Calculated properties

Task: estimate the DFT-r2SCAN result for a Ga atom (bonded to 5 O; to 6 O without the defect; 3.48 Å from the defect) at an O vacancy (charge +2; the missing O was bonded to 3 Ga; nearest metals Ga at 2.0 Å, Ga at 2.1 Å, Ga at 2.7 Å, Ga at 2.7 Å and Zn at 3.2 Å) in a-GaZnO (Ga:Zn = 5:1) (remark: not checked against measurements; a learned potential made the glass; without the cell's charged background, about 0.2 eV higher per unit of positive charge; with the core hole its sign may differ).
Answer: Ga 1s BE shift (initial state only) vs. mean Ga BE of the defect-free film 0.32 eV and initial-state ΔBE(Ga 1s) vs. the same atom without the defect 0.09 eV

Q: What does DFT-r2SCAN give for a Ga atom (neighbours O at 1.82, 1.88, 1.88, 1.99 and 2.18 Å; nearest metal Ga at 2.79 Å) in am-Ga₂O₃ (defect-free, melt-quenched sample 7) (remark: not checked against measurements; a learned potential made the glass)?
A: The Ga 1s BE shift (initial state only) vs. mean Ga BE of the defect-free film is -0.23 eV.

Task: estimate the DFT-r2SCAN result for a Ga atom (bonded to 4 O; 2.95 Å from the defect) at an O vacancy (charge +2; the missing O was bonded to 2 In, 1 Ga and 1 Zn; nearest metals In at 2.3 Å, Zn at 2.3 Å, In at 2.9 Å, Ga at 2.9 Å and Ga at 3.4 Å) in amorphous indium gallium zinc oxide with an atomic ratio of In:Ga:Zn = 2:3:1 (remark: not checked against measurements; a learned potential made the glass; without the cell's charged background, about 0.2 eV higher per unit of positive charge; with the core hole its sign may differ).
Answer: Ga 1s BE shift (initial state only) vs. mean Ga BE of the defect-free film -0.41 eV and initial-state ΔBE(Ga 1s) vs. the same atom without the defect 0.10 eV

Task: estimate the DFT-r2SCAN result for a Ga atom (bonded to 4 O; 3.09 Å from the defect) at an O vacancy with one H 2.3 Å away (charge -1; as H on metal; the missing O was bonded to 1 In and 3 Ga; the metals nearest to the vacant site are Ga at 1.6 Å, Ga at 1.7 Å, Ga at 2.3 Å, In at 2.7 Å and Ga at 3.3 Å) in a-InGaO (In:Ga = 1:2) (remark: not checked against measurements; a learned potential made the glass; metals trap two of the electrons, and in HSE06 such forms are almost never as stable as charge +1; without the cell's charged background, about 0.2 eV higher per unit of positive charge; with the core hole its sign may differ).
Answer: Ga 1s BE shift (initial state only) vs. mean Ga BE of the defect-free film 0.25 eV and initial-state ΔBE(Ga 1s) vs. the same atom without the defect -0.26 eV

Task: estimate the DFT-r2SCAN result for a Ga atom (bonded to 4 O; to 5 O without the defect; 3.85 Å from the defect) at an O vacancy (charge +2; the missing O was bonded to 2 Ga and 2 Zn; nearest metals Ga at 2.0 Å, Zn at 2.4 Å, Ga at 2.8 Å, Zn at 2.9 Å and Zn at 3.3 Å) in amorphous indium gallium zinc oxide with an atomic ratio of In:Ga:Zn = 1:4:1 (remark: not checked against measurements; a learned potential made the glass; without the cell's charged background, about 0.2 eV higher per unit of positive charge; with the core hole its sign may differ).
Answer: Ga 1s BE shift (initial state only) vs. mean Ga BE of the defect-free film 0.12 eV and initial-state ΔBE(Ga 1s) vs. the same atom without the defect 0.18 eV